When Fe2PtPd (#123) is calculated with r²SCAN, the unit-cell parameter a is 3.857 Å, the c is 3.710 Å, the ρ_calc is 12.43 g/cc, the average nearest-neighbor distance is 2.676 Å, the d_min(Fe–first shell) is 2.676 Å and the distance from iron to the furthest atom in its first coordination sphere is 2.727 Å.
We ran r²SCAN on NbNi2 (#139) and found that its unit-cell parameter a is 3.159 Å, its c is 7.812 Å, its ρ_calc is 8.958 g/cc and its average nearest-neighbor distance is 2.584 Å.
When RuAsO4 (#109) is calculated with GGA-PBEsol, the unit-cell parameter a is 6.361 Å, the c is 6.039 Å, the ρ_calc is 6.524 g/cc and the average nearest-neighbor distance is 1.914 Å.
When MgHg6Te7 (#160) (uniaxial strain ∥ [0001]: -1.6%) is calculated with r²SCAN, the unit-cell parameter a is 4.666 Å, the c is 78.02 Å, the ρ_calc is 7.185 g/cc, the average nearest-neighbor distance is 2.827 Å, the d_min(Te–first shell) is 2.788 Å and the distance from tellurium to the furthest atom in its first coordination sphere is 2.851 Å.
When CoNi2Cu (P4/mmm) is calculated with r²SCAN, the unit-cell parameter a is 2.483 Å, the c is 6.984 Å, the ρ_calc is 9.251 g/cc, the average nearest-neighbor distance is 2.454 Å and the average distance between Co and its 12 nearest neighbours is 2.457 Å.
We ran r²SCAN on Sn2Te5 (#12) and found that its unit-cell parameter a is 14.62 Å, its lattice constant b is 4.315 Å, its c is 9.925 Å, its ρ_calc is 5.637 g/cc, its average nearest-neighbor distance is 2.879 Å and its cell angle beta (conventional cell) is 124.5 degrees.
We ran HSE on ZnAl2SnN4 (#6) and found that its unit-cell parameter a is 5.266 Å, its lattice constant b is 3.236 Å, its c is 5.583 Å, its ρ_calc is 5.133 g/cc, its average nearest-neighbor distance is 1.917 Å and its cell angle beta (conventional cell) is 90.01 degrees.
When MgZr3Ti2 (P4/mmm) is calculated with r²SCAN, the unit-cell parameter a is 3.051 Å, the c is 13.71 Å, the ρ_calc is 5.122 g/cc and the average nearest-neighbor distance is 3.008 Å.